Compound	Symmetry	Case	Functional	Remark	Result
isolated neutral Pd–Os atom pair	-	lowest electronic state found, head-on collision, by centre-of-mass energy	scalar-relativistic MP2	not checked against measurements; lacks spin-orbit coupling, which matters here	minimum interatomic separation R_min in a collision at 30 eV 1.427 angstrom; minimum interatomic separation R_min in a collision at 100 eV 1.185 angstrom
Si₂Ge≡Ge• centre near the SiO2/relaxed Si0.5Ge0.5(001) interface	-	0.9 Å into the Si0.5Ge0.5 from interface 1, total charge 0, reaction: Ge• + H2O → Ge-OH + H	HISS + transition-state theory with a kT/h prefactor	one path at one site in one model; the released atom ends up bonded, not free; the products have a lower arrangement; not checked against measurements	log10 of the ZPE-corrected reverse rate constant in s⁻¹ at 125 °C 7.3; log10 of the ZPE-corrected reverse rate constant in s⁻¹ at 400 °C 9.9
one ruthenium atom substituting for silicon in the uppermost plane of the silicon-terminated (112) face of tetragonal MoSi2	-	Ru relaxes off the site	rev-vdW-DF2	this method missed its lab check on pure metals	formation energy of substitutional Ru on the Si site (referenced to the elemental solids) 1.46 eV; solute segregation energy (zero at the corresponding site 4.4 Å deep, negative where this site is more stable) -1.07 eV
monoclinic HfO2	P21/c	N on O's site next to interstitial H, on the O site with 3 Hf neighbours at a mean 2.08 Å, net spin 1 μB at charge +1 and 0 μB at charge 0	DD-r²SCAN	one charge is never the lowest (negative U); the host also self-traps holes; such values missed their lab check	vertical emission energy for radiative capture of a hole by the defect in charge state 0 0.43 eV; vertical hole photoionization energy of the defect in charge state +1 3.10 eV
Au-for-Ti substitution in amorphous TiSi	-	mean over sites	DFT-r2SCAN	not checked against measurements; a learned potential made the glass	substitutional formation energy referenced to bulk Au and bulk Ti 1.44 eV
rutile SnO2	P42/mnm	Al on Sn's site, charge +1, spin 1, about C1 symmetry	r²SCAN on HSE06 geometries	-	net unpaired spin on all aluminum atoms combined -0.01 electrons; net unpaired spin on all oxygen atoms combined 2.06 electrons; net unpaired spin on all tin atoms combined -0.04 electrons
clean Ru(0001) surface	-	reaction Ru(chd)(CO)3 → Ru(chd)(CO)3* (between the inhibitors; Ru(chd)(CO)3 = tricarbonyl(1,3-cyclohexadiene)ruthenium) at a full inhibitor layer of trimethoxy(propyl)silane (bound by Si(nPr)(OMe)3 → SiC6H15O3* + ½ H2; 1.9 per nm²), 1.57 nm² cell, gas at 10 Pa	transition-state theory on optB88-vdW//r²SCAN+rVV10	not checked against measurements; from a constrained structure, not a true saddle; the inhibitors move aside, over an unknown barrier; the top may be a constrained point on the way into the layer; with estimated vibrations	log k (base 10, k in s⁻¹) for the surface reaction from the adsorbed state at 250 °C -1.9
alpha-Al2O3	R-3c, #167	Mg replacing Al, charge -1, no free-carrier scattering, 1e20 defects/cm³	r²SCAN + T-matrix and Boltzmann transport	this method missed its lab check on dopants that give free carriers; the defect's scattering is probably a little low	300 K lattice thermal conductivity k⊥c 37.5 W m-1 K-1; phonon thermal conductivity parallel to the c-axis at T = 300 K 39.1 W m-1 K-1
atomic H adlayer on the Si-terminated ZrSi2(021) surface (c < a < b)	-	0.92 nm² cell	rev-vdW-DF2	at best metastable in rev-vdW-DF2	work function for an areal density of 21.8 adsorbates per nm² 4.62 eV; average net Bader charge on each adsorbate at 21.8 nm^-2 -0.61 e
oxidative addition reaction Ir(CH2CHCH2)(CO)2 + Si2H6 → Ir(CH2CHCH2)(SiH3)2(CO)2 in the gas phase	-	-	ωB97M-V//ωB97X-D3(BJ)	this method missed its lab check on activation energies	H(TS) − H(separated reactants) at 298 K on the singlet (S = 0) surface 23.8 kJ mol⁻¹
amorphous Al2SiO5	-	reaction Si-O + NH3 → Si-NH2 + H-O of one molecule with one Si-O bond, at one 1.61 Å bond picked as typical, with the attacked Si bonded to 4 O, and the leaving O to 1 Si and 1 Al at an angle of 150° to the bond	rev-vdW-DF2 on r²SCAN+rVV10 geometries	not checked against measurements; a learned potential made the glass; other bonds change too; the search is unsure in glasses with a metal	energy of the pre-reaction complex relative to the gas-phase molecule and the bare glass 1.54 eV
amorphous InGaZnO_x (In/Ga/Zn molar ratio 4/1/1)	-	O atom (neighbours In at 2.10 Å (which has 5 O), In at 2.15 Å (5 O), In at 2.18 Å (4 O); 2.34 Å from the defect) at an O vacancy holding one H (charge -1; as H on metal; the missing O was bonded to 2 In, 1 Ga and 1 Zn; nearest metals Zn at 1.8 Å, In at 1.8 Å, Zn at 2.5 Å, In at 2.7 Å and In at 3.5 Å)	HSE06 on r²SCAN geometries	such values missed their lab check; a learned potential made the glass; it may ionize in a larger cell; metals trap two of the electrons, and in HSE06 such forms are almost never as stable as charge +1	electric quadrupole coupling constant C_Q of the O-17 nucleus 6.16 MHz; η (EFG) 0.20
aqueous reaction of the HF2⁻ ion with Zr(OH)3-NHZr(OH)3 (a model cluster for the oxidised surface of zirconium nitride) that breaks the Zr–N bond	-	3 further explicit waters, etchant at 1 mol/L, a path on which the metal first binds the new group	LC-ωPBE-D3(BJ)/SMD//B3LYP-D4	this method missed its lab check; no saddle was found, so a constrained structure stands in for it; includes the metal's uptake of water; the metal may hold too few waters; forms with a further bridge, which can be much lower, were left out	free energy of the third transition state (Zr-N bond breaking) with respect to the isolated reactants at 25 °C -139.2 kJ mol⁻¹
gas-phase dissociative electron attachment e⁻ + GaEt2Cl → GaEtCl + C2H5⁻	-	-	B2GP-PLYP-D3(BJ)//ωB97X-D3(BJ)	not checked against measurements	0 K thermochemical threshold energy 3.25 eV
reaction AlH(MeCp)* → AlH* + (MeCp)* on Al/Sc-terminated Al3Sc(111)	-	-	rev-vdW-DF2	this method missed its lab check	Ea from the adsorbed reactant 0.62 eV
Si(CH3)3 + SiH3Cl abstraction channel of the gas-phase SiCl(CH3)3 + SiH3 reaction	-	-	ωB97X-D3(BJ)	-	change in entropy from reactants to products at 298 K and 1 bar 8.6 J/(mol K); ZPE contribution to the enthalpy of reaction 5.9 kJ mol⁻¹